Calculated properties

| Formula | Space group | System | Theory | Remark | Result |
|---|---|---|---|---|---|
| Ti2Nb2MoNi | P4mm | +1.5% (110) biaxial strain | SevenNet-l3i5 (machine-learned potential) | - | volume 16.2 Å³/atom |
| PbMg2O3 | Immm | - | MACE-MPA-0 (machine-learned potential) | - | bulk modulus 113 GPa |
| C18H12Br4 | P-1 | -1.2% (001) biaxial strain | DFT-LDA | - | calculated band gap 1.49 eV |
| Zr2RhNiCu2In2 | P-4m2 | - | optPBE-vdW | - | density of states within about 0.2 eV of the Fermi level 0.663 states/eV per atom |
| MnNi6Cd | P4/mmm | - | DFT (PBEsol) | - | volume 11.6 Å³/atom |
| SrNiCuAu | Pm | +0.5% biaxial strain in the (100) plane | HSE06 hybrid DFT | - | density of states within about 0.2 eV of the Fermi level 0.277 states/eV per atom |
| Mg2IrZnO6 | R3 | - | OFR2 | - | density of states within about 0.2 eV of the Fermi level 0.708 states/eV per atom |
| WTiCrC3 | P-6m2 | ordered P-6m2 structure with 0% unlike-atom pairs | r2SCAN-L | - | density of states within about 0.4 eV of the Fermi level 0.442 states/eV per atom; spin polarisation near the Fermi level 19.41 %; largest spin moment on one atom 0.190 μB |
| Sr5PbSe6 | P-31m | in the Sr5PbTe6 lattice | PET-MAD-S 1.6 (machine-learned potential) | - | shear modulus (Hill average) 16.07 GPa; Young's modulus (Hill average) 36.74 GPa; elastic constant C11 42.37 GPa; elastic constant C12 8.22 GPa; elastic constant C13 -1.71 GPa; elastic constant C33 60.45 GPa |
| GaAlS3 | Cmc21 | -0.75% (010) biaxial strain | HSE06+D3 | - | lattice constant a 3.564 Å; lattice constant b 18.82 Å; lattice constant c 5.813 Å; density 3.285 g/cm³; mean distance to the nearest neighbour 2.267 Å; shortest distance from Al to its first shell of neighbours 2.349 Å |
| Ba4SrCdN2Bi2 | Cmmm | - | DFT (PBEsol) | without LO-TO splitting | highest zone-center phonon frequency 438 cm-1 |
| C4H5N3O5 | P-1 | at 2 GPa | HSE06+D3(BJ) | - | calculated band gap 3.49 eV |
| CrRu2Ir6 | C2/m | -0.8% biaxial strain in the (001) plane | DFT-LDA | - | density of states within about 0.2 eV of the Fermi level 0.905 states/eV per atom |
| montroydite (HgO) | Pnma | -0.75% uniaxial strain along [100] | PBEsol+D3(BJ) | doubtful: it relaxed to a cell whose proportions differ from the given one's by over 8% | hole mass (harmonic mean over directions) 0.645 m_e; energy relative to the unstrained cell 0.128 meV/atom; uniaxial stress, positive in tension -0.411 GPa |
| CdSn2O2Cl2 | C2/m | - | HSE06 hybrid DFT | - | calculated smallest direct gap 3.093 eV |
| SrLi2O2 | I41/amd | - | DFT-LDA | doubtful: it includes the strain energy of another functional's geometry | formation energy -2.31 eV/atom |
| TaMnPt6 | P4/mmm | - | r2SCAN meta-GGA | - | volume 15.3 Å³/atom |
| ordered Cd0.5Hg0.5Se0.25Te0.75 | P3m1 | - | SevenNet-l3i5 (machine-learned potential) | - | shear modulus (Hill average) 11.39 GPa; Young's modulus (Hill average) 30.84 GPa; elastic constant C11 50.34 GPa; elastic constant C12 30.87 GPa; elastic constant C13 23.11 GPa; elastic constant C33 61.26 GPa |
| ScCsSe2O8 | P-3m1 | - | HSE06 hybrid DFT | doubtful: it includes the strain energy of another functional's geometry | formation energy -1.61 eV/atom |
| Cs2NaP | P63/mmc | in the Rb2NaP lattice | SevenNet-0 (machine-learned potential) | - | bulk modulus 21 GPa |
| Ge2H8NO2P | P21/c | - | HSE06+D3 | - | volume 12.4 Å³/atom |
| ordered Hf0.25Zr0.25Ti0.5N | R3m | - | MACE-MPA-0 (machine-learned potential) | - | volume 10.8 Å³/atom |
| Hf3NiN | Cmcm | - | PET-OMAD-S (machine-learned potential) | - | lowest optical phonon at the zone centre (negative if imaginary) 74.95 cm⁻¹ |
| LiAlSe2 | R3m | - | DFT (PBEsol) | - | mean electron effective mass 0.18 m_e |
| AuSnSb | F-43m | - | optB88-vdW | without LO-TO splitting | highest zone-center phonon frequency 93 cm-1 |
| Li3AsSe4 | P-43m | - | MACE-MPA-0 (machine-learned potential) | - | longitudinal speed of sound in a polycrystal 3.063 km/s; transverse speed of sound in a polycrystal 1.679 km/s; elastic Debye temperature 189.7 K |
| half-Heusler TbNiBi | - | - | HISS | - | largest spin moment on one atom 6.037 μB |
| BaRh3Zn2 | P6/mmm | -2.4% (0001) biaxial strain | OFR2 | - | calculated band gap 0.00 eV |
| V7Mn | I4/mmm | - | MACE-MPA-0 (machine-learned potential) | without LO-TO splitting | highest zone-center phonon frequency 300 cm-1 |
| SrLaRu2Ge2 | P4mm | - | HSE06 hybrid DFT | - | volume 22.9 Å³/atom |
| NiPd3InSn | P3m1 | - | r2SCAN meta-GGA | - | volume 16.1 Å³/atom |
| ordered Mg0.4Hg0.6Se | I-4m2 | in the Mg2Hg3S5 lattice | DFT (PBEsol) | - | calculated band gap 0.45 eV |